r²SCAN gives the C49 ZrSi2(001) / 4 atomic planes of hcp Ru(0001) / C49 ZrSi2(001) junction (stacking sequence from the bottom, 4:17:4 surface-cell match, coherency strain at most 2.5%, relative azimuthal rotation of close-packed rows between neighbours 10° then 10°) (remark: an idealized interface) an interlayer spacing (between the Ru and the upper ZrSi2) of 2.06 Å, a shortest distance from Ru atoms in the ruthenium layer to Si atoms in the upper ZrSi2 of 2.31 angstrom and a shortest distance from Ru atoms in the ruthenium layer to Zr atoms in the upper ZrSi2 of 2.51 angstrom.